Crystal & Space group & Case & Functional & Result \\
\hline
Co4Al3Ge & #123 & biaxially strained by -3% in the (001) plane, cell otherwise fixed & MACE-MPA-0 (machine-learned potential) & strain energy Es 31.70 meV per atom; average in-plane stress (tensile positive) -15.71 GPa \\
Ag2CdGeSe2Te2 & #5 & - & GW (G0W0@r2SCAN) & theoretical electronic band gap 0.63 eV \\
AgIr7 & P4/mmm & -1.5% biaxial strain in the (110) plane & HSE06 & density of electronic states g(E) within roughly 0.2 eV on either side of the Fermi level 0.675 states/eV per atom; strain energy Es 11.45 meV per atom; average in-plane stress (tensile positive) -8.736 GPa \\
Nb2C & #164 & biaxial ε∥ = +2.4%, (10-10) plane & r²SCAN & atomic volume 14.5 Å³ per atom \\
Gd3ZrO & #115 & - & PBEsol & atomic volume 22.1 Å³ per atom \\
Cd2SnZn2Te5 & #44 & - & r²SCAN & a-axis lattice constant 4.488 angstrom; cell parameter along the b axis 23.03 angstrom; c-axis length 6.631 angstrom; density ρ 5.389 g/cc; mean nearest-neighbour (NN) spacing 2.739 angstrom \\
Sr3GaO & #221 & - & HSE06 & atomic volume 27.2 Å³ per atom \\
K2NaInI4 & #10 & +1.5% [010] uniaxial strain & r2SCAN+rVV10 & theoretical min. direct gap 3.110 eV \\